At the HSE06 on r²SCAN+rVV10 geometries level, layered hexagonal Al0.67Sc0.33N alloyed with La (8.33% of the cation sublattice), flat layers imposed (fully relaxed Al28Sc16La4N48 supercell, one special quasi-random structure) (remark: not checked against measurements) shows a valence band top measured from that of the wurtzite phase, using anion alignment of 0.78 eV and a CBM offset from the wurtzite phase with alignment at the anions of -0.76 eV.